Computed values

Compound & Symmetry & Theory & Energy of mixing ΔE$_{mix}$ (reference states: BiSbTe$_{3}$ and BiSbSe$_{3}$, both in space group R3m) [meV/atom] & Polycrystalline shear modulus in the Voigt-Reuss-Hill approximation [GPa] & Young's modulus (Voigt–Reuss–Hill average) [GPa] & C11 [GPa] & C12 [GPa] & C13 [GPa] \\
\hline
BiSbTeSe2 & R3m & DFT-LDA & -17.92 & 27.45 & 68.47 & 95.85 & 25.88 & 30.15 \\